Formula, System, Method, Remark, Harmonic frequency [1/cm]
(101) surface of α-cristobalite SiO2 with 4.9 Q³ silanols/nm², "band of the skeletal bend at CH bonded to two C and Ru (mixed with the bend of CH bonded to two C and Ru; skeletal bend at Ru bonded to five C and two O; the higher in wavenumber of 2 such; one mode per cell) at the reacting site before the step O-Ru(C5H5)* + HCOOH → O-Ru(O2CH)* + CpH (earlier: RuCp2 binds at O-H and loses Cp as CpH), simulation cell of 1.6 nm²", PBEsol, such values missed their lab check in r2SCAN+rVV10, 795